Calculated properties

When La3NSe3 [Pnma] is calculated with r²SCAN+rVV10 (remark: without LO-TO splitting), the highest Γ-point phonon frequency is 487 cm-1.

We ran r²SCAN and r²SCAN+rVV10 on Ba4As2S [I-42d] (remark: signs depend on the cell's orientation) and found that its r63 Pockels coefficient is -1.64 pm/V and its r41 Pockels coefficient is -1.63 pm/V.